DFT results

At the r2SCAN level, the neutral Se vacancy (VSe) in Al₂Hg₃Se₆ in C2, no. 5 (Se-rich limit) shows a formation energy E_f of 1.61 eV.

According to r2SCAN+rVV10, Ti2InN in P63/mmc has a modulus of rigidity of 101 GPa and an elastic modulus of 250 GPa.

At the HSE06 with spin-orbit coupling where it matters, at 300 K level, Ag₂BeGeSe₄ in I4̄, no. 82 shows a valence-band DOS effective mass m_d* from HSE06 of 0.67 m_e.

At the r2SCAN level, a dilute P dopant in anti-NiAs-type NNb shows an E_sol(P_N) of 1.76 eV, a solution energy of P on the N site at saturation of 3.44 eV and a relaxation volume of P on the N site of 10.8 Å3.

At the r2SCAN level, a (112)-oriented Al₂LaPt₂ surface in P4/nmm, no. 129 shows a workfunction of 3.70 eV.

According to HSE06, HgCdAsBr in Pmma has a calculated E_g of 2.01 eV.

At the r2SCAN level, Ag₂BiCsS₃ in P2₁/c, no. 14 shows a ρ_calc of 5.73 g cm⁻³, an E_compound − E_competing phases of 5 meV per atom and a cohesive energy of 3.10 eV atom⁻¹.

At the evGW0 from r2SCAN level, NASICON-type Hf₂Na₄O₁₂Si₃ shows an evGW0 direct band gap of 7.71 eV.

According to r2SCAN, Cu₃Pd₂Sr₃ in Cmcm, no. 63 has a net spin moment of 0.00 μB per atom.

According to r2SCAN, a (111)-oriented In₃Mg surface in Pm3̄m, no. 221 (remark: on (111), O next to Mg, H to In) has an activation barrier E_a for H₂O(ads) dissociation calculated with the r2SCAN functional of 1.12 eV, a r²SCAN barrier height E_b for dissociative chemisorption of gaseous H₂O of 0.50 eV and a transition-state energy E_TS for dissociative adsorption of H₂O (r²SCAN) of 0.504 eV.

According to r2SCAN, ScMg2Ni in Cmcm has a modulus of rigidity of 22 GPa and an elastic modulus of 58 GPa.

According to r2SCAN, Hf₅N₅Ti in C2/m, no. 12 has a net spin moment of 0.00 μB per atom.